Computed values

Ti8Al (I4/mmm), Hf substituting for Ti (next to 2 Al and 10 Ti), 1 in 24 by r2SCAN+SOC (remark: doubtful: it includes the strain energy of another functional's geometry) => substitutional energy 0.2 eV
K2P3 (Fddd), Sr-on-K substitution (Sr_{K}) (8-fold site), substitution level 1/16 by r2SCAN+D3(BJ)-ATM => substitutional energy -0.2 eV
Zr3VTe8 (R-3m), Sb substituting for Te (next to 1 V and 2 Zr), 1 in 16 by rVV10 => substitutional energy 1.1 eV
A15 Ti3Pd, Nb-on-Ti substitution (Nb_{Ti}), substitution level 1/24 by BEEF-vdW (remark: doubtful: it includes the strain energy of another functional's geometry) => substitutional energy 0.1 eV